The band of the Si-O stretch of OH bonded to Hf and Si (one mode per cell) at the reacting site after the step Ta-O-H* + HfCl4 → Ta-O-HfCl3* + HCl (earlier: TaCl5 binds at O-H and loses Cl as HCl, then H2O replaces the grafted group's Cl with OH, releasing HCl (four times)) on SiO2(101) (α-cristobalite, 4.9 single silanols/nm²) (A_cell = 1.6 nm²) was studied in rev-vdW-DF2 (remark: not checked against measurements; the product may have lower forms), where its out-of-plane IR intensity per cell equals 42 km/mol.